DFT results

r²SCAN predicts that tetragonal Cu3MnSe4 (space group I-42m, #121) has a universal anisotropy index of 1.1. r²SCAN gives tetragonal VMnPd2 (space group P4/mmm, #123) a universal anisotropy index of 1.5. r²SCAN gives monoclinic Ni3Rh2B2 (space group C2/m, #12) a universal anisotropy index of 0.77. r²SCAN predicts that Ba2Ag3In5 (space group P-4m2) has a universal anisotropy index of 0.14. r2SCAN+rVV10 gives monoclinic La6IrSe5 (space group C2/m, #12) a universal anisotropy index of 0.59. r²SCAN gives orthorhombic La2PtGe3 (space group Pmm2, #25) a universal anisotropy index of 0.15. r²SCAN gives BiNb6S8 (space group P-3) a universal anisotropy index of 1.9. r²SCAN predicts that tetragonal Sc3TiPd4 (space group I4/mmm, #139) has a universal anisotropy index of 0.53. r²SCAN predicts that orthorhombic Bi2MnRhO8 (space group Cmmm, #65) has a universal anisotropy index of 2.6. r²SCAN gives monoclinic La2CoSn2 (space group C2/m, #12) a universal anisotropy index of 2.5. r²SCAN predicts that orthorhombic Mn2FeSi (space group Pmmm, #47) has a universal anisotropy index of 1.9.